A sheet of AsVSe4 (on the lattice of AsNbSe4) was studied in LDA, where its electronic density of states near the Fermi level (within about 0.2 eV) equals 0.387 states/eV per atom. AgLiF$_4$ in P2$_1$/c, monoclinic (+4.5% [100] uniaxial strain) was studied in PBEsol, where its unit cell dimension a equals 5.616 angstrom, its cell length b equals 7.232 angstrom, its c-axis lattice parameter equals 8.910 angstrom, its ρ equals 3.886 g/cm3, its average nearest-neighbour interatomic distance equals 1.913 angstrom and its shortest Ag–neighbor distance in the first coordination shell equals 1.913 angstrom.